L12 FeNi<sub>3</sub>, +1% uniaxial strain along [001], other dimensions held | LDA | spin polarization near E<sub>F</sub> -61.90 % | max. atomic spin moment m<sub>s</sub> 2.717 μ_B | strain energy per atom 1.001 meV/atom | σ (uniaxial, tension positive) 3.411 GPa; vs measured: unstrained FeNi3 (Cu3Au type (L1_2), Pm-3m): ordered moment = 2.97 μB (for Fe, 298 K, neutron diffraction and magnetization)